A (110)-oriented surface of Ta-W-Mn compound Ta2WMn (space group No. 225) (11.1 Å film) was studied in r2SCAN meta-GGA, where its net moment equals 0.36 μB per atom. A (001) slab of Pd-Au-In compound Pd2Au4In3 (about 8 Å thick (on the ordered crystal's own axes)) was studied in sX-LDA, where its work function equals 4.66 eV.